Simulation summary

Calculations on Ba3Si4Zn2 [C2/m, #12] with r2SCAN meta-GGA yield a smallest silicon–silicon separation d_min of 2.43 Å, a NN Zn–Si separation of 2.43 Å, a NN Ba–Zn separation of 3.44 Å and a NN Ba–Si separation of 3.49 Å.